Computed values

Calculations on the reaction Mo((CH3)3CNH2)((CH3)3CN)(NH)* → Mo((CH3)3CN)(NH)* + (CH3)3CNH2* on Mo/N-terminated β-Mo2N(001) with RPBE//rev-vdW-DF2 (remark: this method puts whole depositions too far uphill; the program warned about an electronic state) yield an energy of reaction with all species adsorbed separately of -0.52 eV.
With LAK on r2SCAN geometries, we obtain for a Ga atom (with a share of the trapped electrons; neighbours O at 1.85, 1.86 and 1.90 Å; nearest metal In at 2.60 Å; 3.16 Å from the defect) at interstitial H (charge -1; as a hydroxyl; nearest metals Ga at 2.6 Å, In at 2.7 Å, Ga at 2.8 Å, Ga at 2.9 Å and Ga at 3.2 Å) in amorphous oxide of In and Ga in the atomic ratio 1:5 (remark: such values missed their lab check; a learned potential made the glass; metals trap two of the electrons, and in HSE06 such forms are almost never as stable as charge +1; includes a lasting rearrangement of the glass) a gallium-71 quadrupolar coupling C_Q of -18.0 MHz and a η (EFG) of 0.81.